Computed values

PBEsol run on tetragonal Cu2NiPt [I-4m2, #119] finished: cell length a = 3.671 Å, c lattice constant = 7.181 Å
LDA run on TiNi5 [Cmmm], (010) surface, 15.8 Å film finished: work function = 4.46 eV
BLYP run on tetragonal InRh4TiMg2 [P4/mmm, #123], V(In)⁰, calculated in a cell of 32 atoms finished: average DOS within approximately ±0.4 eV of the Fermi level = 0.411 states/eV per atom
r2SCAN+D3(BJ)-ATM run on monoclinic WSrF5 [C2/c, #15], Nb(W), site fraction 1/4 finished: calculated HOMO-LUMO gap = 0.000 eV
HSE06 run on hexagonal TlYSSe(11-20) [P63mc, #186], 8.0-Å-thick slab finished: EA = 2.22 eV
r2SCAN run on Zr4Ni8AlGaSb2 [C2/m] finished: average distance between Ga and its 6 nearest neighbours = 2.480 Å, average distance between Al and its 6 nearest neighbours = 2.472 Å
MVS run on NpTe [Pm-3m], (110) surface, 15.7 Å film finished: work function = 2.86 eV
SevenNet-0 (machine-learned potential) run on orthorhombic AuLaSrSTe2 [Cmcm, #63], K(Sr), site fraction 1/6 finished: substitution energy E_sub = 1.28 eV
HSE06 run on hexagonal Al3PtMg3Ge2 [P-62m, #189], Sb(Ge), site fraction 1/6 finished: substitution energy E_sub = -0.03 eV
r2SCAN run on TaMn [Pm-3m], (110) surface, 6.4 Å film finished: net spin moment = 0.63 μB per atom
PET-OMAD-S (machine-learned potential) run on LaCdInGaAl4 [P4mm] finished: V/N = 21.6 Å³ per atom
r2SCAN run on pyrite-type PtO2(001), 9.8-Å-thick slab finished: calculated minimum direct band gap = 0.364 eV